Fm-3m Rb2TeCl6(100) on P21/c TaON(100) / r2SCAN+rVV10 with HSE06 band edges / ΔE$_v$ (Rb$_2$TeCl$_6$ relative to TaON) -0.192 eV / ΔE$_c$ (Rb$_2$TeCl$_6$ relative to TaON) -0.195 eV
pyrochlore La$_2$Sn$_2$O$_7$(100) with a cubic AlP(100) overlayer / r2SCAN+rVV10 with HSE06 band edges / ΔE$_v$ (AlP relative to La$_2$Sn$_2$O$_7$) 2.71 eV / ΔE$_c$ (AlP relative to La$_2$Sn$_2$O$_7$) 0.536 eV
cubic CdS(110)/orthorhombic Pb$_2$OClF(010) interface, coincidence cell 3 / r2SCAN+rVV10 / work of separation 0.476 J/m2 / shortest film–substrate distance 2.64 angstrom / dipole potential step across the interface 0.677 eV
Zr$_3$Ti–a-HfO$_2$ interface / r²SCAN (remark: a learned potential made the glass; this method failed a lab check: effective work function on HfO₂) / effective work function 3.56 eV